First-principles data

Task: estimate the r2SCAN result for Al2WO6 (P-31m).
Answer: lattice constant a 4.758 Å and lattice constant c 4.279 Å

Task: estimate the r2SCAN result for a bismuth atom occupying a tin lattice site in Pd₅Sn₂ (C2/c) (site fraction 1/8).
Answer: lattice constant a 8.707 Å, lattice constant b 12.56 Å, lattice constant c 5.713 Å, mean distance from the doped site to its 10 nearest neighbours 2.830 Å and change in volume per atom 0.683 %

Task: estimate the r2SCAN result for Nb₅W₄Al (P4/mmm).
Answer: lattice constant a 3.272 Å, lattice constant c 15.72 Å, density 12.11 g/cm³, mean distance to the nearest neighbour 2.780 Å and shortest distance between two atoms 2.748 Å

Task: estimate the r2SCAN result for a silicon atom occupying a gallium lattice site in Sc₂Ag₃Ga₂ (C2/m) (site fraction 1/8).
Answer: lattice constant a 4.081 Å, lattice constant b 19.04 Å, lattice constant c 3.259 Å, mean distance from the doped site to its 11 nearest neighbours 2.840 Å and change in volume per atom -0.413 %

Q: What does r2SCAN give for BaLa₈Ir₄ (P1̄)?
A: The lattice constant a is 4.332 Å, the lattice constant b is 10.59 Å and the lattice constant c is 10.66 Å.

Q: What does PBEsol give for an indium atom occupying a gold lattice site in Co₂AuSn (Pmmm) (25% In doping, +1% biaxial strain in the (100) plane ({110} in the parent tetragonal cell))?
A: The lattice constant a is 3.556 Å, the lattice constant b is 3.993 Å, the lattice constant c is 4.033 Å, the mean distance from the doped site to its 12 nearest neighbours is 2.742 Å and the change in volume per atom is 0.913 %.

Q: What does r2SCAN give for B substituting for N in MoN (P3m1) (1 in 18)?
A: The lattice constant a is 2.869 Å, the lattice constant c is 2.839 Å, the mean distance from the doped site to its 6 nearest neighbours is 2.198 Å and the change in volume per atom is 0.429 %.

Task: estimate the r2SCAN result for MgCoF5 (C2/c) (remark: not the ground state).
Answer: lattice constant a 8.384 Å, lattice constant b 6.113 Å and lattice constant c 7.260 Å

Task: estimate the PBEsol result for Rh₃CuGa₄ (I4/mmm).
Answer: lattice constant a 4.025 Å, lattice constant c 13.30 Å, density 10.03 g/cm³, mean distance to the nearest neighbour 2.538 Å and shortest distance between two atoms 2.510 Å

Task: estimate the r2SCAN result for a manganese atom occupying a molybdenum lattice site in TiTaWMo (F4̄3m) (site fraction 1/8).
Answer: lattice constant a 6.367 Å, mean distance from the doped site to its 8 nearest neighbours 2.711 Å and change in volume per atom -0.917 %

Task: estimate the r2SCAN result for a silicon atom occupying a germanium lattice site in MgGeP₂ (I4̄2d) (site fraction 1/10).
Answer: lattice constant a 5.761 Å, lattice constant c 10.57 Å, mean distance from the doped site to its 4 nearest neighbours 2.257 Å and change in volume per atom -0.558 %

Q: What does r2SCAN give for Zr₆N₂O (Pnnm)?
A: The lattice constant a is 5.200 Å, the lattice constant b is 5.656 Å, the lattice constant c is 9.859 Å, the density is 6.773 g/cm³, the mean distance to the nearest neighbour is 2.266 Å and the shortest distance between two atoms is 2.247 Å.

Q: What does r2SCAN give for In₄Al₃P₆As (R3m)?
A: The lattice constant a is 4.065 Å and the lattice constant c is 69.85 Å.

Task: estimate the r2SCAN result for YIn2SnSe4 (P2/m).
Answer: lattice constant a 7.451 Å, lattice constant b 4.125 Å and lattice constant c 7.524 Å

Task: estimate the r2SCAN result for La₂InGa (Fm3̄m).
Answer: lattice constant a 7.745 Å, density 6.611 g/cm³, mean distance to the nearest neighbour 3.354 Å and shortest distance between two atoms 3.354 Å

Q: What does PBEsol give for a molybdenum atom occupying a vanadium lattice site (site 2 of 2) in NbV₄B₆ (Cmmm) (site fraction 1/16)?
A: The lattice constant a is 3.002 Å, the lattice constant b is 21.36 Å, the lattice constant c is 3.095 Å, the mean distance from the doped site to its 7 nearest neighbours is 2.294 Å and the change in volume per atom is 0.658 %.

Task: estimate the r2SCAN result for a tantalum atom occupying a tungsten lattice site in trirutile WV₂O₆ (site fraction 1/4).
Answer: lattice constant a 4.642 Å, lattice constant c 8.819 Å, mean distance from the doped site to its 6 nearest neighbours 1.977 Å and change in volume per atom 0.421 %

Q: What does r2SCAN give for Sc8Ni6InSn (P2/m) (remark: doubtful: the k-mesh, or the interpolation on it, may be too coarse)?
A: The lattice constant a is 7.979 Å, the lattice constant b is 4.605 Å and the lattice constant c is 7.980 Å.

Task: estimate the r2SCAN result for a gold atom occupying a copper lattice site in Pd₃CuGa₂ (P4/mmm) (site fraction 1/4).
Answer: lattice constant a 3.163 Å, lattice constant c 8.582 Å, mean distance from the doped site to its 10 nearest neighbours 2.750 Å and change in volume per atom 2.106 %

Q: What does HSE06 give for a phosphorus atom occupying a nitrogen lattice site (5-fold site) in Ca₇Mg₂N₆ (C2/m) (site fraction 1/12)?
A: The lattice constant a is 6.242 Å, the lattice constant b is 12.73 Å, the lattice constant c is 6.456 Å, the mean distance from the doped site to its 5 nearest neighbours is 2.688 Å and the change in volume per atom is 4.942 %.

Q: What does r2SCAN give for a tantalum atom occupying a lead lattice site in rock-salt PbSe (site fraction 1/16)?
A: The lattice constant a is 6.137 Å, the mean distance from the doped site to its 6 nearest neighbours is 2.736 Å and the change in volume per atom is -1.972 %.

Q: What does r2SCAN give for an indium atom occupying an iridium lattice site in FeIr₃ (Pm3̄m) (site fraction 1/24)?
A: The lattice constant a is 3.826 Å, the mean distance from the doped site to its 12 nearest neighbours is 2.766 Å and the change in volume per atom is 1.206 %.

Q: What does r2SCAN give for BaPdSnSi₂ (I4mm)?
A: The lattice constant a is 4.615 Å and the lattice constant c is 10.58 Å.

Task: estimate the PBEsol result for a tin atom occupying an aluminum lattice site (site 2 of 2) in InAlO₃ (R3) (site fraction 1/8).
Answer: lattice constant a 5.153 Å, lattice constant c 14.94 Å, mean distance from the doped site to its 6 nearest neighbours 2.103 Å and change in volume per atom 2.437 %